Calculated properties

NaLiCo2O4 (space group P2/m); PBEsol+U; electron effective mass m* 1.57 mₑ